Calculated properties

crystal, symmetry, system, experimental value, method, result
tetragonal Co₃In, No. 129, -, -, r²SCAN, atomic volume 14.8 Å3/atom
triclinic NiMoO₃, No. 2, -, -, r²SCAN, magnetic moment 0.00 μB per atom
Mn8Si, P1, -, -, r²SCAN, density 6.40 g/cc; formation energy with respect to competing phases 73 meV/atom; atomisation energy per atom 3.44 eV/atom; total DOS at the Fermi energy 0.57 per eV per atom
monoclinic ScCrO₂, No. 13, (11-1) facet, -, r²SCAN, E_surf 0.84 J m⁻²
tetragonal CrAuAl₂, No. 123, -, -, r²SCAN, largest atomic magnetic moment 3.08 Bohr magnetons; saturation magnetic polarisation Js 0.00 T; Fermi-level spin polarization magnitude 0.00 %; energy of the lowest non-ferromagnetic order relative to the ferromagnetic state -93 meV per magnetic atom
triclinic Sc₂GeSe₅, No. 2, -, -, r2SCAN+rVV10, computed minimum direct band gap 1.25 eV
cubic CaCu₃Ni₂W₂O₁₂, No. 201, -, -, r2SCAN+U, E_f -1.75 eV/atom
Ga2V2S5, R3m, -, -, r²SCAN, E_f -1.06 eV/atom
SrFeAsO, P4/nmm, -, -, r²SCAN, density 4.70 g/cc; formation energy with respect to competing phases 207 meV/atom; atomisation energy per atom 4.38 eV/atom; total DOS at the Fermi energy 0.50 per eV per atom
CuFeO2, I213, -, "CuFeO2 (R-3m): formation enthalpy -127.3 kcal/mol (single crystal, 298 K)", r2SCAN+U, E_f -1.04 eV/atom
trigonal BaMgO₂, No. 152, -, -, r2SCAN+rVV10, atomic volume 16.8 Å3/atom
Mn2BN, P-6m2, -, -, r²SCAN, rigidity modulus 214 GPa; elastic modulus 532 GPa